DFT results

Formula, Symmetry, Theory, Magnetization M [μB per atom]
ordered Sn₀.₅Si₀.₅C, #33, r2SCAN+rVV10, 0.00
MgGe2O5, Cmcm, DFT-HSE06, 0.00